Computed values

compound; space group; theory; remark; formation energy referenced to the Imm2 phases of Al2Te3 and Ga2Te3 [meV per atom]
triclinic ordered Al1.5Ga0.5Te3; P1; DFT-HSE06; doubtful: it includes the strain energy of another functional's geometry; 0.378